| formula | system | functional | remark | result |
|---|---|---|---|---|
| a-InGaZnO (In:Ga:Zn = 3:1:2) | O atom (bonded to 3 In; to 3 In and 1 Zn without the defect; 2.70 Å from the defect) at an O vacancy holding two H (charge +2; as one H on metal and a hydroxyl; the missing O was bonded to 4 In; nearest metals In at 2.1 Å, In at 2.3 Å, In at 2.3 Å, In at 2.6 Å and Ga at 3.5 Å) | HSE06 on r2SCAN geometries | such values missed their lab check; a learned potential made the glass | oxygen-17 quadrupolar coupling C_Q 4.11 MHz |
| amorphous In-Ga-O with In:Ga = 1:2 | O atom (bonded to 4 In; to 3 In without the defect; 3.74 Å from the defect) at an O vacancy holding one H (charge -1; as H on metal; the missing O was bonded to 1 In and 3 Ga; nearest metals Ga at 1.4 Å, Ga at 2.0 Å, Ga at 2.3 Å, In at 3.1 Å and Ga at 3.3 Å) | DFT-r2SCAN | such values missed their lab check; a learned potential made the glass; metals trap two of the electrons, and in HSE06 such forms are almost never as stable as charge +1 | oxygen-17 quadrupolar coupling C_Q -3.81 MHz; η (EFG) 0.54 |
| a-InGaZnO (In:Ga:Zn = 1:4:1) | O atom (bonded to 1 Ga and 2 Zn; 2.40 Å from the defect) at an O vacancy (charge 0; the missing O was bonded to 1 In, 1 Ga and 1 Zn; nearest metals In at 2.3 Å, Zn at 2.3 Å, Ga at 2.6 Å, Ga at 2.6 Å and Zn at 3.2 Å) | DFT-r2SCAN | such values missed their lab check; a learned potential made the glass; it may ionize in a larger cell; includes a lasting rearrangement of the glass | oxygen-17 quadrupolar coupling C_Q 4.69 MHz; η (EFG) 0.30 |
| amorphous In-Zn-O with In:Zn = 1:2 | O atom (bonded to 3 In and 1 Zn at 1.94 to 2.47 Å), quenched structure 7, no defects | HSE06 on r2SCAN geometries | such values missed their lab check; a learned potential made the glass | oxygen-17 quadrupolar coupling C_Q 2.97 MHz |
| a-InGaZnO (In:Ga:Zn = 1:3:6) | O atom (bonded to 1 Ga and 3 Zn at 1.91 to 2.07 Å), quenched structure 5, no defects | DFT-r2SCAN | such values missed their lab check; a learned potential made the glass | oxygen-17 quadrupolar coupling C_Q -1.94 MHz; η (EFG) 0.46 |
| amorphous In-Ga-Zn oxide (In:Ga:Zn = 3:2:1) | O atom (bonded to 2 In and 1 Ga; 3.58 Å from the defect) at interstitial H (charge +1; as a hydroxyl; nearest metals In at 2.5 Å, Zn at 2.5 Å, Zn at 2.8 Å, In at 2.9 Å and In at 3.0 Å) | HSE06 on r2SCAN geometries | such values missed their lab check; a learned potential made the glass | oxygen-17 quadrupolar coupling C_Q 5.23 MHz |
| a-InGaZnO (In:Ga:Zn = 1:1:2) | O atom (bonded to 2 Ga and 1 Zn; 2.51 Å from the defect) at an O vacancy with one H 2.4 Å away (charge -1; as H on metal; the missing O was bonded to 1 In, 1 Ga and 2 Zn; the metals nearest to the vacant site are Zn at 1.5 Å, Zn at 1.6 Å, In at 2.0 Å, Ga at 3.0 Å and Ga at 3.6 Å) | LAK on r2SCAN geometries | such values missed their lab check; a learned potential made the glass; it may ionize in a larger cell; metals trap two of the electrons, and in HSE06 such forms are almost never as stable as charge +1; includes a lasting rearrangement of the glass | oxygen-17 quadrupolar coupling C_Q 5.13 MHz |
| amorphous Ga-Zn-O with Ga:Zn = 5:1 | O atom (bonded to 3 Ga and 1 Zn; 3.76 Å from the defect) at an O vacancy (charge +2; the missing O was bonded to 3 Ga; nearest metals Ga at 2.2 Å, Ga at 2.4 Å, Ga at 2.5 Å, Ga at 2.5 Å and Ga at 2.8 Å) | LAK on r2SCAN geometries | such values missed their lab check; a learned potential made the glass; includes a lasting rearrangement of the glass | oxygen-17 quadrupolar coupling C_Q 3.43 MHz |
| a-InGaZnO (In:Ga:Zn = 4:2:3) | O atom (bonded to 3 In and 1 Zn; 3.17 Å from the defect) at an O vacancy holding one H (charge -1; as H on metal; the missing O was bonded to 1 In, 1 Ga and 2 Zn; nearest metals Ga at 1.7 Å, Zn at 1.9 Å, Zn at 1.9 Å, In at 2.6 Å and Ga at 3.2 Å) | DFT-r2SCAN | such values missed their lab check; a learned potential made the glass; metals trap two of the electrons, and in HSE06 such forms are almost never as stable as charge +1 | oxygen-17 quadrupolar coupling C_Q 3.07 MHz; η (EFG) 0.51 |
| amorphous Ga-Zn-O with Ga:Zn = 1:2 | O atom (bonded to 1 Ga and 3 Zn; 2.63 Å from the defect) at interstitial H (charge -1; as H on metal; nearest metals Zn at 1.6 Å, Zn at 1.7 Å, Zn at 2.3 Å, Zn at 2.5 Å and Ga at 2.9 Å) | DFT-r2SCAN | such values missed their lab check; a learned potential made the glass; usually not the lowest form at this charge | oxygen-17 quadrupolar coupling C_Q 2.67 MHz; η (EFG) 0.41 |
| a-InGaZnO (In:Ga:Zn = 2:1:2) | O atom (bonded to 3 In and 1 Zn; 2.78 Å from the defect) at an O vacancy with one H 2.2 Å away (charge -1; as H on metal; the missing O was bonded to 3 In and 1 Ga; the metals nearest to the vacant site are Ga at 1.6 Å, In at 2.2 Å, In at 2.5 Å, In at 2.5 Å and Ga at 3.4 Å) | HSE06 on r2SCAN geometries | such values missed their lab check; a learned potential made the glass; it may ionize in a larger cell; metals trap two of the electrons, and in HSE06 such forms are almost never as stable as charge +1 | oxygen-17 quadrupolar coupling C_Q -2.33 MHz |
| amorphous Ga-Zn-O with Ga:Zn = 2:1 | O atom (bonded to 3 Ga; 3.16 Å from the defect) at an O vacancy holding one H (charge +1; as H on metal; the missing O was bonded to 2 Ga and 2 Zn; nearest metals Ga at 1.7 Å, Ga at 2.2 Å, Zn at 2.5 Å, Zn at 2.5 Å and Zn at 2.9 Å) | LAK on r2SCAN geometries | such values missed their lab check; a learned potential made the glass | oxygen-17 quadrupolar coupling C_Q 5.35 MHz |
| amorphous In-Ga-Zn oxide (In:Ga:Zn = 3:1:1) | O atom (bonded to 4 In at 2.13 to 2.25 Å), defect-free, quenched sample 8 | HSE06 on r2SCAN geometries | such values missed their lab check; a learned potential made the glass; the sign means little, as η is near 1 | oxygen-17 quadrupolar coupling C_Q 2.84 MHz |
| amorphous In-Zn-O with In:Zn = 2:1 | O atom (bonded to 2 In and 2 Zn at 1.98 to 2.21 Å), quenched structure 5, no defects | HSE06 on r2SCAN geometries | such values missed their lab check; a learned potential made the glass | oxygen-17 quadrupolar coupling C_Q 2.06 MHz |
| a-InGaZnO (In:Ga:Zn = 2:1:1) | O atom (bonded to 2 In and 1 Ga; 2.84 Å from the defect) at an O vacancy with one H 2.1 Å away (charge -1; as H on metal; the missing O was bonded to 2 In and 1 Ga; the metals nearest to the vacant site are Ga at 1.5 Å, In at 1.7 Å, In at 2.3 Å, Ga at 3.8 Å and In at 3.9 Å) | DFT-r2SCAN | such values missed their lab check; a learned potential made the glass; metals trap two of the electrons, and in HSE06 such forms are almost never as stable as charge +1 | oxygen-17 quadrupolar coupling C_Q 5.60 MHz; η (EFG) 0.66 |
| amorphous Ga-Zn-O with Ga:Zn = 1:5 | O atom (bonded to 1 Ga and 3 Zn at 1.87 to 2.15 Å), quenched structure 6, no defects | DFT-r2SCAN | such values missed their lab check; a learned potential made the glass | oxygen-17 quadrupolar coupling C_Q 1.92 MHz; η (EFG) 0.54 |
| a-InGaZnO (In:Ga:Zn = 2:1:3) | O atom (bonded to 1 In and 3 Zn; 3.81 Å from the defect) at an O vacancy holding one H (charge +1; as H on metal; the missing O was bonded to 2 In and 2 Zn; nearest metals Zn at 1.8 Å, In at 2.0 Å, In at 2.5 Å, Zn at 2.7 Å and In at 3.5 Å) | DFT-r2SCAN | such values missed their lab check; a learned potential made the glass | oxygen-17 quadrupolar coupling C_Q 2.97 MHz; η (EFG) 0.54 |
| a-InGaZnO (In:Ga:Zn = 5:1:6) | O atom (bonded to 3 In and 1 Ga at 1.90 to 2.29 Å), quenched structure 6, no defects | DFT-r2SCAN | such values missed their lab check; a learned potential made the glass | oxygen-17 quadrupolar coupling C_Q -2.07 MHz; η (EFG) 0.79 |
| amorphous In-Ga-O with In:Ga = 3:1 | O atom (bonded to 2 In and 1 Ga; 3.74 Å from the defect) at an O vacancy holding one H (charge +1; as H on metal; the missing O was bonded to 2 In and 2 Ga; nearest metals Ga at 1.9 Å, In at 2.3 Å, Ga at 2.4 Å, In at 2.5 Å and Ga at 3.4 Å) | DFT-r2SCAN | such values missed their lab check; a learned potential made the glass; the structure isn't a minimum in HSE06; includes a lasting rearrangement of the glass | oxygen-17 quadrupolar coupling C_Q 5.45 MHz; η (EFG) 0.16 |
| amorphous Ga-Zn-O with Ga:Zn = 1:1 | O atom (bonded to 4 Zn; 2.67 Å from the defect) at interstitial H (charge -1; as H on metal; nearest metals Ga at 1.5 Å, Zn at 2.1 Å, Ga at 2.7 Å, Zn at 2.9 Å and Ga at 3.1 Å) | DFT-r2SCAN | such values missed their lab check; a learned potential made the glass; usually not the lowest form at this charge; includes a lasting rearrangement of the glass | oxygen-17 quadrupolar coupling C_Q 3.36 MHz; η (EFG) 0.53 |
| a-InGaZnO (In:Ga:Zn = 1:3:2) | O atom (bonded to 1 In and 2 Ga; 3.94 Å from the defect) at interstitial H (charge +1; as a hydroxyl; nearest metals Ga at 2.5 Å, Ga at 2.5 Å, Ga at 3.3 Å, Zn at 3.4 Å and Ga at 3.5 Å) | DFT-r2SCAN | such values missed their lab check; a learned potential made the glass | oxygen-17 quadrupolar coupling C_Q 4.32 MHz; η (EFG) 0.20 |
| amorphous Ga2O3 | O atom (bonded to 3 Ga; 2.70 Å from the defect) at an O vacancy (charge 0; the missing O was bonded to 3 Ga; nearest metals Ga at 1.6 Å, Ga at 1.7 Å, Ga at 1.8 Å, Ga at 3.2 Å and Ga at 3.4 Å) | DFT-r2SCAN | such values missed their lab check; a learned potential made the glass | oxygen-17 quadrupolar coupling C_Q 6.05 MHz; η (EFG) 0.04 |
| a-InGaZnO (In:Ga:Zn = 10:1:1) | O atom (bonded to 2 In and 1 Ga; 3.84 Å from the defect) at an O vacancy holding one H (charge -1; as H on metal; the missing O was bonded to 4 In; nearest metals In at 2.0 Å, In at 2.4 Å, Zn at 2.6 Å, In at 2.8 Å and In at 2.8 Å) | HSE06 on r2SCAN geometries | such values missed their lab check; a learned potential made the glass; it may ionize in a larger cell; metals trap two of the electrons, and in HSE06 such forms are almost never as stable as charge +1; includes a lasting rearrangement of the glass | oxygen-17 quadrupolar coupling C_Q 5.43 MHz |
| non-crystalline In2O3 | O atom (bonded to 3 In at 2.04 to 2.20 Å), quenched structure 6, no defects | HSE06 on r2SCAN geometries | such values missed their lab check; a learned potential made the glass | oxygen-17 quadrupolar coupling C_Q 4.78 MHz |
| a-InGaZnO (In:Ga:Zn = 5:1:3) | O atom (bonded to 3 In and 1 Ga; 3.96 Å from the defect) at interstitial H (charge -1; as H on metal; nearest metals In at 1.8 Å, In at 1.9 Å, Zn at 2.7 Å, Zn at 3.4 Å and In at 3.4 Å) | LAK on r2SCAN geometries | such values missed their lab check; a learned potential made the glass; usually not the lowest form at this charge; includes a lasting rearrangement of the glass | oxygen-17 quadrupolar coupling C_Q -3.04 MHz |
| a-InGaZnO (In:Ga:Zn = 1:1:4) | O atom (bonded to 1 Ga and 2 Zn; 2.84 Å from the defect) at an O vacancy holding one H (charge -1; as H on metal; the missing O was bonded to 1 In, 1 Ga and 2 Zn; nearest metals Ga at 1.9 Å, Zn at 2.1 Å, In at 2.4 Å, Zn at 2.6 Å and In at 3.3 Å) | HSE06 on r2SCAN geometries | such values missed their lab check; a learned potential made the glass; it may ionize in a larger cell; metals trap two of the electrons, and in HSE06 such forms are almost never as stable as charge +1 | oxygen-17 quadrupolar coupling C_Q 5.93 MHz |
| a-InGaZnO4 model prepared by cooling at 3 K/ps | O atom (bonded to 1 In and 2 Ga; 3.35 Å from the defect) at interstitial H (charge +1; as a hydroxyl; nearest metals In at 2.6 Å, In at 2.6 Å, In at 2.6 Å, Zn at 2.7 Å and Zn at 3.0 Å) | HSE06 on r2SCAN geometries | such values missed their lab check; a learned potential made the glass | oxygen-17 quadrupolar coupling C_Q 5.62 MHz |
| amorphous In-Zn-O with In:Zn = 1:1 | O atom (bonded to 1 In and 3 Zn; to 1 In and 2 Zn without the defect; 3.88 Å from the defect) at interstitial H (charge -1; as a hydroxyl; nearest metals Zn at 2.3 Å, In at 2.5 Å, Zn at 2.5 Å, Zn at 2.7 Å and In at 3.0 Å) | LAK on r2SCAN geometries | such values missed their lab check; a learned potential made the glass; it may ionize in a larger cell; metals trap two of the electrons, and in HSE06 such forms are almost never as stable as charge +1; includes a lasting rearrangement of the glass | oxygen-17 quadrupolar coupling C_Q -3.61 MHz |
| amorphous In-Zn-O with In:Zn = 1:5 | O atom (bonded to 4 Zn; 3.61 Å from the defect) at an O vacancy (charge 0; the missing O was bonded to 4 Zn; nearest metals Zn at 1.7 Å, Zn at 1.8 Å, Zn at 1.9 Å, Zn at 2.1 Å and Zn at 3.2 Å) | LAK on r2SCAN geometries | such values missed their lab check; a learned potential made the glass; it may ionize in a larger cell | oxygen-17 quadrupolar coupling C_Q 2.33 MHz |
| amorphous In-Zn oxide (In:Zn = 5:1) | O atom (bonded to 4 In; 3.05 Å from the defect) at an O vacancy (charge 0; the missing O was bonded to 3 In; nearest metals In at 1.6 Å, In at 1.7 Å, In at 2.0 Å and In at 3.8 Å) | DFT-r2SCAN | such values missed their lab check; a learned potential made the glass | oxygen-17 quadrupolar coupling C_Q -1.70 MHz; η (EFG) 0.87 |
| amorphous In-Ga oxide (In:Ga = 1:1) | O atom (neighbours Ga at 1.97 Å (which has 5 O), In at 2.08 Å (5 O), In at 2.14 Å (5 O), In at 2.33 Å (7 O); 3.69 Å from the defect) at interstitial H (charge -1; as H on metal; nearest metals Ga at 1.8 Å, In at 1.9 Å, In at 3.0 Å, In at 3.6 Å and In at 3.7 Å) | DFT-r2SCAN | such values missed their lab check; a learned potential made the glass; usually not the lowest form at this charge; includes a lasting rearrangement of the glass | oxygen-17 quadrupolar coupling C_Q 2.80 MHz; η (EFG) 0.63 |
| amorphous In-Ga-Zn oxide (In:Ga:Zn = 4:1:1) | O atom (bonded to 4 In at 2.11 to 2.21 Å), defect-free, quenched sample 5 | DFT-r2SCAN | such values missed their lab check; a learned potential made the glass | oxygen-17 quadrupolar coupling C_Q 2.22 MHz; η (EFG) 0.51 |